Crystal  System  Functional  Remark  Dipole change Δμ per cell along the outward surface normal (adsorbed-product state minus starting surface) [e Å]
Ge(111), with one F on each top Ge atom  etch step (*Ge)2GeF2 + H(g) → (*Ge)GeHF2 + *Ge• (H• breaking the Ge-Ge back bond; once the site has reacted with 1 F2), 1.25 nm² cell  r2SCAN+rVV10  an adsorbed atom starts beneath the surface  0.09